First-principles data

| compound | space group | method | K_0 [GPa] |
|---|---|---|---|
| GaAlN2 | Pmc21 | r2SCAN+rVV10 | 207 |